First-principles data

In2Ga3As5 (space group C2), -3.6% uniaxial strain along [100] | SevenNet-l3i5 (machine-learned potential) | volume: 25.6 Å³ per atom